{"compound": "α-cristobalite SiO2", "system": "neutral Si_i defect, 24 atoms per supercell", "method": "DD-r²SCANH", "remark": "doubtful", "calculated max. energy gap near EF [eV]": 4.726, "experiment": "undoped SiO2 (quartz, P3121): band gap 9.0 eV (approximate)"}
{"compound": "ordered MgGeP0.5As1.5", "space_group": "C2, No. 5", "system": "In_Ge defect, 1 out of 8", "method": "DFT (PBEsol)", "calculated max. energy gap near EF [eV]": 0.874, "calculated HOMO-LUMO energy gap ΔEHL [eV]": 0.000}
{"compound": "Pb3O4", "space_group": "P42/mbc", "system": "P substituting for O (site 2 of 2), 1 in 16", "method": "mBEEF", "calculated max. energy gap near EF [eV]": 0.612, "calculated HOMO-LUMO energy gap ΔEHL [eV]": 0.612, "experiment": "undoped Pb3O4 (red lead, P42/mbc): band gap 2.14 eV"}
{"compound": "Ca2 I1 N1", "space_group": "P6_3/mmc, No. 194", "method": "DFT (r2SCAN)", "calculated max. energy gap near EF [eV]": 2.754, "calculated HOMO-LUMO energy gap ΔEHL [eV]": 2.754}